Calculated properties

crystal, space group, case, functional, remark, result
Hf4Zr2CN5, C2/m, "O substituting for N (site 2 of 3), 1 in 15", PBEsol, -, substitution energy -1.27 eV
SrWO4, I4_1/amd, -, rSCAN, -, computed electronic band gap 5.05 eV
Na6TeSeH2, Fm-3m, -, r2SCAN, -, V/N 19.7 Å3/atom
Pt2PdNi9, P4/mmm, "neutral Ni vacancy (site 4 of 4), 48-atom cell, from the pure elements", PET-OMat-S (machine-learned potential), -, energy of formation 1.28 eV
L10 VRh, -, "In-for-Rh substitution, site fraction 1/16", PBEsol, -, substitution energy 0.95 eV
majindeite (Mg2Mo3O8), -, "Ga-for-Mg substitution (6-fold site), site fraction 1/4", r2SCAN, doubtful: this method may have relaxed the cell to another structure than the given one, unit-cell edge length a 5.734 angstrom; length of lattice vector c 10.12 angstrom; mean dopant–neighbour distance over the 6 closest atoms 1.983 angstrom; relative change in mean atomic volume -2.761 %
Co7Ge4, P-6m2, -, PBEsol+DMFT, -, maximum dynamically screened moment of a d shell in the paramagnetic state 0.541 μB; instantaneous d-shell moment (maximum over sites) 1.506 μB
MgNbIrNi, F-43m, "Ag-for-Ir substitution, site fraction 1/8", MS-B86bl, doubtful: it includes the strain energy of another functional's geometry, substitution energy 1.64 eV
Zr4CoNi, I422, "(100) surface, 12.7 Å film", r2SCAN, -, workfunction 2.86 eV
TiNb2Si2, P4/mbm, "(101) surface, 9.2 Å film", r2SCAN, -, workfunction 3.79 eV
L12 TiPd3, Pm-3m, "Na substituting for Ti, 25% Na", MS-PBEl, "doubtful: the average over energy may be far from the value at the Fermi level itself, and can even change the other way", density of electronic states g(E) within roughly 0.4 eV on either side of the Fermi level 0.649 states/eV per atom
GaSb(001) slab, P4_2/mnm, slab thickness = 4.3 Å, SevenNet-0 (machine-learned potential), -, γ_surf 0.32 J m⁻²
MgHf5N6, C2/m, -, r2SCAN, -, density of electronic states g(E) within roughly 0.4 eV on either side of the Fermi level 0.219 states/eV per atom
BaMgAg2In2, C2/m, "Sr-for-Ba substitution, site fraction 1/4", SOGGA, doubtful: it includes the strain energy of another functional's geometry, substitution energy 0.07 eV
PtSeTe, C2/m, "vanadium-for-Pt substitution (next to 6 Se), site fraction 1/12", r²SCAN+D3(BJ)-ATM, doubtful: it includes the strain energy of another functional's geometry, substitution energy -1.04 eV
B2 RuAl, Pm-3m, "Pb substituting for Ru, 1 in 16", HSE12s, -, density of electronic states g(E) within roughly 0.4 eV on either side of the Fermi level 0.376 states/eV per atom